{"compound": "isolated slab with 8 metal-atom layers built from bulk P21/c Hf0.5Zr0.5O2 in the (-101) orientation", "system": "alternating Hf and Zr planes, 1 NH3 adsorbed per 35 Å² cell on each surface", "method": "r²SCAN+rVV10", "remark": "not checked against measurements; sensitive to the arrangement of H", "change in ionisation energy from the bare film (from the bulk band edge, mean of both faces) [eV]": -1.08}
{"compound": "a free-standing (112) film of 8 cation layers cut from tetragonal (P42/nmc) HfO2", "system": "indexed on a 3.6 × 3.6 × 5.2 Å cell, with 4 H2O taken up on each face per 36 Å² cell", "method": "r²SCAN+rVV10", "remark": "not checked against measurements; the bare film is only metastable; it may have no barrier to the lower form; sensitive to the arrangement of H; only metastable", "change in ionisation energy from the bare film (from the bulk band edge, mean of both faces) [eV]": 0.00}
{"compound": "polar o-phase (Pca21) ZrO2 (011) film with 8 layers of metal ions and vacuum on both sides", "system": "38 Å² surface cell with 1 × (3 O removed, 2 N substituted in) on each side, polar along [001]", "method": "HSE06 on r²SCAN+rVV10 geometries", "remark": "not checked against measurements; the bare film is only metastable", "change in ionisation energy from the bare film (from the bulk band edge, mean of both faces) [eV]": 0.46}